Computed values

Crystal  Symmetry  Case  Theory  Remark  Result  experiment
H5Zr3  C2/m  (001) facet  RPBE  -  energy of hydrogen adsorption with the revised Perdew–Burke–Ernzerhof (RPBE) functional -0.69 eV; energy of nitrogen adsorption with the revised Perdew–Burke–Ernzerhof (RPBE) functional -1.58 eV; ΔE_H* − ΔE_N* (RPBE) 0.89 eV  -
CaO9Si4  P-1  (100) facet  r2SCAN  -  specific surface energy 0.7 J m⁻²  -
Ga16Pt7Zr6  Fm-3m  He_i  r2SCAN  in a cell of 29 atoms  He binding energy (one added atom) -1.72 eV; relaxation volume of one He interstitial 5.9 Å³  -
C3Sr2  C2/m  start: r²SCAN  GW (G₀W₀@r2SCAN)  -  calculated energy band gap 1.9 eV  -
cubic CV  -  (100) facet  PBEsol  -  work function 4.3 eV  CV (Fm-3m): work function 3.85 eV (298 K)
CuO2Pd  Pmna  -  r2SCAN  -  formation energy -0.7 eV/atom  -
Ba3SiO  Pnma  (121) surface  r2SCAN  perhaps lowered by a distortion  specific surface energy 0.5 J m⁻²  -
Al4Mo31Rh5  P4/nmm  -  r2SCAN  -  shear modulus of elasticity 115 GPa; Young's modulus (Y) 300 GPa  -